First-principles data

Cs2 Cu1 Rb3 Sb2 (R3m) was studied in TPSS (remark: doubtful: it includes the strain energy of another functional's geometry), where its alloy formation enthalpy from the R-3m parent compounds Cs5CuSb2 and Rb5CuSb2 equals -10.24 meV/atom.